Q: What does r2SCAN+rVV10 give for Au2InGaTe4 in I-4?
A: The solar absorptance of an opaque sample is 63 %, the luminous transmittance T$_{lum}$ for a 10 nm thin film is 46 %, the width of the hyperbolic frequency range is 0.00 eV and the ⟨ε$_{2}$^inter⟩ (800–2500 nm) is 6.3.

Task: estimate the r²SCAN result for CrN$_{2}$Zn in I$\bar{4}$2d, No. 122.
Answer: solar absorptance of an opaque sample 64 %, luminous transmittance T$_{lum}$ for a 10 nm thin film 49 %, width of the hyperbolic frequency range 0.00 eV and ⟨ε$_{2}$^inter⟩ (800–2500 nm) 9.8